First-principles data

| formula | space group | theory | result |
|---|---|---|---|
| Co3InN | Pm-3m | rSCAN | average DOS within approximately ±0.2 eV of the Fermi level 0.354 states/eV per atom; spin polarization around the Fermi energy -48.92 %; maximum local spin moment 1.118 μ_B |
| ZnPb3 | P6_3/mmc | r²SCAN | average DOS within approximately ±0.2 eV of the Fermi level 0.440 states/eV per atom; relative energy E_rel (reference: Fm-3m structure) -1.53 meV/atom |